formula  symmetry  case  method  remark  ²⁹Si A-tensor principal component of least magnitude [MHz]  intermediate-magnitude principal value of the ²⁹Si hyperfine tensor [MHz]  largest-magnitude principal component of A(²⁹Si) [MHz]
4H-silicon carbide  #186  complex of interstitial fluorine and interstitial oxygen, 4H polytype, charge 0, spin 1/2, about Cs symmetry, nucleus: Si with 1 O at 1.75 Å, 1 F at 1.80 Å and 3 C at 1.89 Å, 2.72 Å from the atom with the most spin  HSE  this charge is never the stable one; the isotropic part lacks core polarization  -35.0  -35.5  -49.0
alpha-quartz silica  -  vanadium on the silicon site, charge -1, spin 1, about C2 symmetry, nucleus: Si with 4 O at 1.58 to 1.63 Å, 3.16 Å from the atom with the most spin, mean of 2 alike, the higher in isotropic coupling's size of 2 such  HSE  the isotropic part lacks core polarization  -5.19  -5.94  -7.86